Computed values

Crystal & Symmetry & Theory & Remark & C44 [GPa] & Voigt-Reuss-Hill Poisson ratio ν_VRH & Polycrystalline longitudinal sound velocity [km/s] & Speed of sound (shear waves, polycrystal) [km/s] & Debye temperature derived from elastic moduli [K] \\
\hline
Ni₂Co₇ & No. 162 & MACE-MPA-0 (machine-learned potential) & - & 94.71 & 0.278 & 6.288 & 3.488 & 521.1 \\
MoV₃Ti₂ & No. 166 & SevenNet-0 (machine-learned potential) & doubtful: it relaxed to a cell whose proportions differ from the given one's by over 8% & 32.91 & 0.403 & 5.684 & 2.292 & 310.7 \\